Compound  Symmetry  System  Theory  Remark  Nearest-neighbour Bi–Zn distance, charge state 0 [Å]  Bi displacement from the ideal lattice site, charge state 0 [Å]  Nearest-neighbour Bi–Zn distance, charge state -1 [Å]  Bi displacement from the ideal lattice site, charge state -1 [Å]
Zn4SeS3  P-43m  Bi-for-S substitution (BiS), an ordered alloy  DD-RSH-CAM  this charge state isn't settled  2.62  0.04  2.55  0.01